First-principles data

Formula; Symmetry; Functional; Refr. index; n_max − n_min; measured
rhombohedral KNbO3; R3m; r2SCAN, of the electrons alone, at long wavelengths; 2.208; 0.098; "KNbO3 (Amm2): refractive index = 2.3; KNbO3 (orthorhombic, Amm2): size of the birefringence = 0.1789 (single crystal, at 532 nm)"
Li2BaSiS4; I-42m; r2SCAN, of the electrons alone, at long wavelengths; 2.067; 0.017; -